Computed values

Within r²SCAN+SOC, Ti2Fe4GaAl [P4/mmm] is found to have a Fe orbital moment for magnetization along [110] of 0.028 μ_B.